Calculated properties

Compound  System  Functional  Ir-C distance in the transition state (breaking bond) [Å]  Magnitude of the transition state's imaginary frequency (rigid slab) [cm-1]  Net Bader charge on the adsorbate in the transition state [e]  Zero-point correction to the forward barrier [eV]
reaction Ir(hfac)(CO)2* → Ir(hfac)(CO)* + CO* on Ir(111) precovered with 6.2 CH3 per nm²  1.61 nm² cell, hfac: hexafluoroacetylacetonate  rev-vdW-DF2  2.72  157  -0.49  -0.02